Formula  Space group  Functional  Basal-plane ρλ [10⁻¹⁶ Ω m²]  c-axis resistivity scaling figure of merit (ρ0λ) [10⁻¹⁶ Ω m²]  ν (Hill average)  Polycrystalline longitudinal sound velocity [km/s]  Aggregate shear-wave velocity VS [km/s]  Debye temperature from elastic wave velocities [K]
Ru3ZnSi2  P4/mmm  DFT-PBEsol  6.559  12.88  0.307  6.420  3.385  484.2